{"compound": "Mo₂SeS₃", "space_group": "P3m1", "system": "Se-on-Mo antisite (Se_Mo), on the 1b lattice site, (x, y, z) = (1/3, 2/3, 0.49)", "method": "r2SCAN+rVV10 with HSE06 band edges", "transition level above valence band (+1/0) [eV]": 0.11, "transition level below conduction band (+1/0) [eV]": 1.06, "transition level above valence band (0/-1) [eV]": 0.77, "transition level below conduction band (0/-1) [eV]": 0.40}